Simulation summary

formula, space group, method, calculated minimum direct energy gap [eV]
ordered YOI0.75Br0.25, No. 8, HSE06+D3(BJ), 4.418